{"formula": "TiIr2Al8", "sg": "No. 71", "xc": "r2SCAN", "calculated band-gap energy [eV]": 0.00}
{"formula": "Zr2Rh5Ge", "sg": "No. 55", "xc": "r2SCAN", "calculated band-gap energy [eV]": 0.00}
{"formula": "Cs2RbH3", "sg": "No. 164", "xc": "HSE06", "calculated band-gap energy [eV]": 3.34}
{"formula": "Nb3S4", "sg": "No. 176", "lab value": "band gap = 0 eV (a metal, no gap)", "xc": "HSE06", "calculated band-gap energy [eV]": 0.00}
{"formula": "Tl2SrBe2F8", "sg": "No. 5", "xc": "HSE06", "calculated band-gap energy [eV]": 5.77}
{"formula": "Rb3TiCl6", "sg": "P-1", "xc": "r2SCAN+U+rVV10", "calculated band-gap energy [eV]": 1.84}
{"formula": "LiCeAgSe3", "sg": "No. 11", "xc": "r2SCAN", "calculated band-gap energy [eV]": 0.24}
{"formula": "CsKPo4", "sg": "P4/mmm", "xc": "HSE06", "calculated band-gap energy [eV]": 0.00}